{"compound": "Pd4Au3In4", "space_group": "Immm", "method": "DFT (r2SCAN)", "energy of formation [eV/atom]": -0.39}